Computed values

Formula; Space group; Method; Result
tetragonal LiBiS2 (lithium bismuth sulfide); I41/amd; HSE06 with independent particles; "HSE06 high-frequency dielectric constant in the independent-particle approximation 13.62; optical absorption coefficient at 248 nm (HSE06 bands) 113.24 per μm"
Rb5PdO2Te; P4/mmm; HSE06 with independent particles; "HSE06 high-frequency dielectric constant in the independent-particle approximation 3.58; optical absorption coefficient at 248 nm (HSE06 bands) 38.37 per μm"
monoclinic Ag2MgF8 (silver magnesium fluoride); P21/c; HSE06 with independent particles; HSE06 high-frequency dielectric constant in the independent-particle approximation 2.93
rhombohedral As3Ba2Ca2F5Zn3; R-3m; HSE06 with independent particles; "HSE06 high-frequency dielectric constant in the independent-particle approximation 6.10; optical absorption coefficient at 193 nm (HSE06 bands) 108.46 per μm"
monoclinic LaO4Sr; Cm; HSE06 with independent particles; "HSE06 high-frequency dielectric constant in the independent-particle approximation 3.37; optical absorption coefficient at 193 nm (HSE06 bands) 8.98 per μm"
CaBiF6; R-3; HSE06 with independent particles; "HSE06 high-frequency dielectric constant in the independent-particle approximation 2.32; optical absorption coefficient at 193 nm (HSE06 bands) 33.60 per μm"